Ag2HgGeTe4 [I-42m], (100) surface, 15.8 Å film | r²SCAN+D3(BJ) | electron affinity 4.93 eV
ordered In0.4Ga0.6Sb [I-4m2], neutral Ga vacancy (site 2 of 2), 30 atoms per supercell, pure elements as reference | SG4 (remark: doubtful: it includes the strain energy of another functional's geometry) | formation energy 2.29 eV
Pt3Pd13 [Amm2], neutral Pt antisite on the Pd site (site 7 of 7), 32-site supercell | r2SCAN meta-GGA | mean outward shift of the defect site's first shell of neighbours -0.001 Å | largest shift of a host atom 0.011 Å
BaRh2GeP, (100) film, about 8 Å thick, with Ir for the outermost Rh | GAM | density of states within about 0.2 eV of the Fermi level 0.572 states/eV per atom
Hf2Ni3CuAl2 [P3m1] | WC | density of states within about 0.4 eV of the Fermi level 0.523 states/eV per atom
Cd2HgC3N6 [C2/m] | DFT (PBEsol) (remark: doubtful: the cell and its end members may not have kept one structure) | energy of mixing from CdCN2 and HgCN2 in the R-3m structure -0.149 meV/atom
Sc3Cu3SiGe2 [P31m], Zn substitutional on Cu, substituted fraction x = 1/9 | vdW-DF-C09 (remark: doubtful: it includes the strain energy of another functional's geometry) | substitution energy 0.07 eV
Pt2Cu5Ge [Pbam] | r2SCAN meta-GGA | density of states within about 0.4 eV of the Fermi level 0.314 states/eV per atom
Mo4S5Se2Te [Pm], 2D sheet, 3 layers thick | r²SCAN+D3(BJ) | cleavage energy 0.49 J/m²
Hf5Te4 [I4/m] | vdW-DF-cx | density of states within about 0.4 eV of the Fermi level 0.579 states/eV per atom
fergusonite lutetium orthoniobate, Se substitutional on O (3-fold site), substituted fraction x = 1/16 | HSE06 hybrid DFT | lattice constant a 7.226 Å | lattice constant b 11.22 Å | lattice constant c 5.125 Å | mean distance from the doped site to its nearest neighbour 2.472 Å | change in volume per atom 7.248 %
K2AgAuZrTe4 [C222] | r2SCAN meta-GGA | hole mass (harmonic mean over directions) 0.732 m_e | shear modulus (Hill average) 8.21 GPa | Young's modulus (Hill average) 21.94 GPa | energy of mixing from K2Ag2ZrTe4 and K2Au2ZrTe4 in the C222 structure 0.962 meV/atom | Poisson's ratio (Hill average) 0.337 | longitudinal speed of sound in a polycrystal 2.484 km/s
BaRh2Zn [R-3m] | HSE06 hybrid DFT | density of states within about 0.4 eV of the Fermi level 0.358 states/eV per atom | shear modulus (Hill average) 28.20 GPa | Young's modulus (Hill average) 75.34 GPa | elastic constant C11 184.2 GPa | elastic constant C12 77.75 GPa | elastic constant C13 21.76 GPa
NiAs-type AlP [P63/mmc], S substituting for P, 1 in 24 | HSE06 hybrid DFT (remark: doubtful: it includes the strain energy of another functional's geometry) | substitution energy -1.35 eV
Pb2CdSeTe2 [Imm2], (010)-oriented surface, film thickness 12.4 Å | HISS+SOC (remark: doubtful: this k-mesh is coarse for a metal) | ionization energy 4.66 eV
ThOPo [P4/nmm], sheet, 2 layers | HISS | electron effective mass 0.24 electron masses
Zn4Si3GeO12 [P-1] | r2SCAN meta-GGA | electron effective mass 0.32 electron masses
CrNbCN [R3m] | r2SCAN meta-GGA | density of states within about 0.4 eV of the Fermi level 0.206 states/eV per atom | spin polarisation near the Fermi level -61.90 % | largest spin moment on one atom 2.251 μB
ordered Zr0.75Ti0.25Te2 [R-3m], 2D sheet, 1 ML | HSE06+D3(BJ) | calculated band gap 0.00 eV
Ir3Co4Pt [P4mm], (110)-oriented surface, film thickness 9.3 Å | r2SCAN meta-GGA | surface energy 2.57 J/m²
Ti3TaGa2C2 [P3m1], N substitutional on C (next to 6 Ti), substituted fraction x = 1/8 | r2SCAN meta-GGA | substitution energy -2.00 eV
Zr4CoPt [P4/mcc] | PET-OMat-S (machine-learned potential) (remark: without LO-TO splitting) | highest zone-center phonon 217 cm⁻¹
epsilon-Fe5Al8, Sc substitutional on Fe (12-fold site), substituted fraction x = 1/10 | r2SCAN meta-GGA | lattice constant a 8.938 Å | mean distance from the doped site to its 12 nearest neighbours 2.794 Å | change in volume per atom 5.841 %
HfIr2In [I4/mmm], (100) surface, 4.3 Å film | optB88-vdW (remark: doubtful: it includes the strain energy of another functional's geometry) | surface energy 1.93 J/m²
Na3HoCl6 [P21/c], (010)-oriented surface, film thickness 3.6 Å | HSE03 | ionization energy 7.39 eV
Nb3Bi [Pm-3n], Pb substitutional on Bi, substituted fraction x = 1/8 | r2SCAN meta-GGA | substitution energy 0.20 eV
D022 niobium trialuminide, Ni substitutional on Al (site 1 of 2), substituted fraction x = 1/27 | SCAN+rVV10 | density of states within about 0.4 eV of the Fermi level 0.344 states/eV per atom
BeCdPb2As4 [C2] | LAK | density of states within about 0.4 eV of the Fermi level 0.083 states/eV per atom
Hf4VGa3 [I4/mcm], (101)-oriented surface, film thickness 11.6 Å | HSEsol | work function 3.81 eV
BaMnCoP2, slab model of the (100) surface, thickness t ≈ 8 Å | r2SCAN meta-GGA (remark: doubtful) | magnetic moment 0.54 μB per atom
SrNiGe2 [P2/m], neutral Ge vacancy (site 3 of 3), 32-site supercell | AM05 | density of states within about 0.4 eV of the Fermi level 0.536 states/eV per atom
ZnVO3 [P-1], (001)-oriented surface, film thickness 5.0 Å | PET-OMat-S (machine-learned potential) | surface energy 0.43 J/m²